Computed values

When B in a void of the film (site 1, with 1 Ti and 6 Si as neighbours) at a contact of amorphous Ti0.50Si0.50 on Si, sample 17 is calculated with DFT (r2SCAN), the volume increase due to the dopant is 1.14 Å³, the E_res after dopant removal is -0.00016 eV and the residual volume change after dopant removal (absolute value) is 0.019 Å³. When B for Si in plane 2 (site 1, with 4 Si as neighbours) at a contact of amorphous Ni0.50Si0.50 on Si, sample 1 is calculated with DFT (r2SCAN), the volume increase due to the dopant is -9.27 Å³, the E_res after dopant removal is 0.0017 eV and the residual volume change after dopant removal (absolute value) is 0.14 Å³. When sample 3 of the Si/amorphous Hf₀.₅₀Si₀.₅₀ junction with Si replaced by B at site 1 of the film (neighbour shell of 3 Hf and 2 Si) is calculated with DFT (r2SCAN), the volume increase due to the dopant is -13.3 Å³, the E_res after dopant removal is 0.0027 eV and the residual volume change after dopant removal (absolute value) is 0.50 Å³. We ran DFT (r2SCAN) on the selenium dopant replacing silicon at site 1 of atomic plane 2 (coordinated by 4 Si) at the interface between silicon and amorphous Ti₀.₅₀Si₀.₅₀, sample 14 and found that its volume increase due to the dopant is -3.22 Å³, its E_res after dopant removal is 0.00020 eV and its residual volume change after dopant removal (absolute value) is 0.12 Å³. We ran DFT (r2SCAN) on a-Ti₀.₆₂(Si,Ge)0.38/Si₀.₅Ge₀.₅ contact sample no. 4 with Al_Ge at film site no. 6 (7 Ti + 2 Si coordination) and found that its volume increase due to the dopant is 0.812 Å³, its E_res after dopant removal is 0.00068 eV and its residual volume change after dopant removal (absolute value) is 0.0095 Å³. We ran DFT (r2SCAN) on As for Si in plane 1 (site 1, with 3 Ge and 1 Si as neighbours) at a contact of amorphous Ti0.50(Si,Ge)0.50 on Si0.5Ge0.5, sample 15 and found that its volume increase due to the dopant is 1.94 Å³, its E_res after dopant removal is 0.00081 eV and its residual volume change after dopant removal (absolute value) is 0.036 Å³. When wide sample 3 of the contact of amorphous Ti₀.₅₀(Si,Ge)0.50 on Si₀.₅Ge₀.₅ with Ge replaced by Se at plane 4, site 5 (1 Ge and 3 Si neighbours) is calculated with DFT (r2SCAN), the volume increase due to the dopant is -7.80 Å³, the E_res after dopant removal is 0.00 eV and the residual volume change after dopant removal (absolute value) is 0.049 Å³. When sample 23 of the Si₀.₅Ge₀.₅/amorphous Ti₀.₅₀(Si,Ge)0.50 junction with P in place of Si at site 1 of plane 3 (coordination shell: 4 Si) is calculated with DFT (r2SCAN), the volume increase due to the dopant is -1.72 Å³, the E_res after dopant removal is 0.00030 eV and the residual volume change after dopant removal (absolute value) is 0.038 Å³. When sample 11 of the Si₀.₅Ge₀.₅/amorphous Ti₀.₅₀(Si,Ge)0.50 junction with Ga in place of Si at film site 1 (neighboring atoms: 2 Ge and 2 Si) is calculated with DFT (r2SCAN), the volume increase due to the dopant is 3.14 Å³, the E_res after dopant removal is -5e-05 eV and the residual volume change after dopant removal (absolute value) is 0.24 Å³.